DFT results

| compound | space group | case | functional | calculated smallest direct gap [eV] |
|---|---|---|---|---|
| Tl4LiF5 | I4/m | - | HSE06 | 3.257 |
| Li2GeSe2Te | Imm2 | (001) in-plane biaxial strain of -1.5% | AM05 | 1.241 |